Calculated properties

At the DFT (r2SCAN) level, BN₂Zr₄ (No. 12) shows a shear modulus of 113 GPa and a Young's modulus of 278 GPa.
At the DFT (r2SCAN) level, a (213)-oriented surface of FeGe₃La (No. 107) shows a surface energy of 1.10 J/m2.
At the DFT (r2SCAN) level, In₁₂O₂₈OsV₃ (No. 44) shows a largest atomic moment of 1.05 μB, a magnetisation of 0.00 T and a lead of parallel spins over the best other order of -9 meV per magnetic atom.
At the r2SCAN, against HSE06's band edges level, Kᵢ in BeCN₂ (No. 119) shows a defect's donor level, below the conduction-band bottom of 2.10 eV, a defect's deepest level, from the nearer band edge of 2.10 eV and a defect's acceptor level, above the valence-band top of 2.90 eV.
According to DFT (r2SCAN), O₇Ra₃Zr₂ (No. 139) has a bulk modulus of 120 GPa.
According to DFT (r2SCAN), Hf₅N₃Ta (No. 12) has a volume of 15.0 Å³/atom.
According to r2SCAN+rVV10, Ca₃Ga₂S₆ (No. 166) has a binding energy of a hydrogen-like donor of 49.0 meV, an orbital radius of a hydrogen-like donor of 15.2 Å and a static permittivity that screens a point charge of 9.7.
According to DFT (r2SCAN), a (100)-oriented surface of CdO₅Zn₄ (No. 36) has a surface energy of 1.08 J/m2.
According to r2SCANh, HfSn7O16 (Immm) has a density of 7.27 g/cm³ and an energy above competing phases of 13 meV/atom.
According to DFT (r2SCAN), Mn₃Ni₁₂W (No. 229) has a largest atomic moment of 3.67 μB, a magnetisation of 1.07 T, a size of the spin polarisation at Fermi level of 36 % and a lead of parallel spins over the best other order of 39 meV per magnetic atom.
At the DFT (r2SCAN) level, NPt₃₂ (No. 221) (treated as non-magnetic) shows a formation energy of 0.11 eV/atom.
According to DFT (r2SCAN), B₄V₃ (No. 71) has a magnetic moment of 0.00 μB/atom.